Within DFT-PBEsol, WCo2B4 (tungsten cobalt boride) [Immm] is found to have a lowest zone-centre optic mode frequency (negative when imaginary) of 156.7 cm-1, an electron-phonon coupling constant λ of 0.153 and a 300 K electron mean free path of 17.43 nm.
intermetallic BaAuSn [P63/mmc] (-0.75% biaxial strain in the (11-20) plane) was studied in DFT (r2SCAN), where its lowest zone-centre optic mode frequency (negative when imaginary) equals 38.34 cm-1.
Within SevenNet-0 (machine-learned potential), intermetallic ZrCu2Ga [Fm-3m] (-0.75% uniaxial strain along [111]) is found to have a lowest zone-centre optic mode frequency (negative when imaginary) of 104.5 cm-1.
Within DFT (LDA), L10 IrTa is found to have a lowest zone-centre optic mode frequency (negative when imaginary) of 129.7 cm-1.
PbBrI [R-3m] (at 3 GPa) was studied in DFT (LDA), where its lowest zone-centre optic mode frequency (negative when imaginary) equals 28.63 cm-1.
intermetallic Ru2Pt [Immm] was studied in DFT (r2SCAN), where its lowest zone-centre optic mode frequency (negative when imaginary) equals 125.2 cm-1, its electron-phonon coupling constant λ equals 0.410 and its 300 K electron mean free path equals 7.455 nm.
intermetallic WPd2 [Immm] (+3% biaxial strain in the (001) plane, other dimensions held) was studied in PET-MAD-S 1.6 (machine-learned potential), where its lowest zone-centre optic mode frequency (negative when imaginary) equals 96.18 cm-1.
Within DFT (LDA), CaPN [P21/m] is found to have a lowest zone-centre optic mode frequency (negative when imaginary) of 117.3 cm-1.